tantalum niobium tungsten phosphide (TaNb₂WP₄) (Pmm2); HISS; computed band gap 0.00 eV
CsK2At3 (P-3m1); N12; mean atomic volume 53.4 Å³ per atom
MgZn3S2Se2 (R3m), +0.5% uniaxial strain along [0001]; r²SCAN+D3(BJ); strain energy 0.181 meV/atom; stress along the uniaxial loading direction (positive for tension) 0.538 GPa
calcium zinc phosphide (CaZn₂P₂) (P3̄m1); PBEsol (remark: without LO-TO splitting); maximum zone-center phonon frequency (no LO-TO splitting) 298 1/cm
Mg2HgZnTeSe3 (Pmm2); r2SCAN; average electron effective mass 0.15 m₀
intermetallic SrIrCuZn (R3m), -1.5% axial strain in the [11̄00] direction; HSE06; mean atomic volume 21.3 Å³ per atom
hafnium zirconium titanium nitride (HfZr₃Ti₂N₆) (P3̄m1); vdW-DF-cx; density of states within about 0.4 eV of the Fermi energy 0.363 states/eV per atom
NbSi (Fm-3m); r2SCAN; density ρ 5.927 g/cm³; mean distance to the closest neighbouring atom 2.569 Å; lattice constant a 5.137 Å; minimum Nb–neighbor distance d_min 2.569 Å